When tetragonal Cd4 In1 Li8 Sb1 Sn2 Te16 [#81] is calculated with r2SCAN+rVV10, the shear modulus μ is 10 GPa and the modulus of elasticity in tension is 27 GPa.

We ran DFT (r2SCAN) on tetragonal strontium iron arsenide [#139] and found that its shear modulus μ is 33 GPa and its modulus of elasticity in tension is 83 GPa.

When orthorhombic Gd1 Nb1 O48 Sn22 [#35] is calculated with DFT (r2SCAN), the shear modulus μ is 95 GPa and the modulus of elasticity in tension is 247 GPa.

We ran DFT (r2SCAN) on orthorhombic Sb1 Si1 Zr1 [#62] and found that its shear modulus μ is 73 GPa and its modulus of elasticity in tension is 178 GPa.

We ran r2SCAN+U on monoclinic Fe1 Ga1 In1 O4 [#10] and found that its shear modulus μ is 57 GPa and its modulus of elasticity in tension is 154 GPa.

We ran DFT (r2SCAN) on Si [P2/m] and found that its shear modulus μ is 46 GPa and its modulus of elasticity in tension is 115 GPa. As measured, Si (Fd-3m) has a shear modulus of 68.1 GPa (treated as isotropic solid). As measured, Si (diamond, Fd-3m) has a Young's modulus of 160 GPa.

We ran r2SCAN+rVV10 on CsRh14Te2 [P4/mmm] and found that its shear modulus μ is 74 GPa and its modulus of elasticity in tension is 183 GPa.

When K2BaAu4 [Immm] is calculated with DFT (r2SCAN), the shear modulus μ is 10 GPa and the modulus of elasticity in tension is 27 GPa.

When trigonal Al2 Nb6 O11 [#164] is calculated with DFT (r2SCAN), the shear modulus μ is 101 GPa and the modulus of elasticity in tension is 263 GPa.

When GdAg14Cd6GaSn6Te14Se14 [P1] is calculated with r2SCAN+rVV10, the shear modulus μ is 12 GPa and the modulus of elasticity in tension is 34 GPa.

When monoclinic La1 O6 Sc1 Sr1 Ti1 [#7] is calculated with r2SCAN+U, the shear modulus μ is 93 GPa and the modulus of elasticity in tension is 236 GPa.

When monoclinic ordered Sr4SnSe1.5S0.5 [#12] is calculated with DFT (r2SCAN), the shear modulus μ is 20 GPa and the modulus of elasticity in tension is 50 GPa.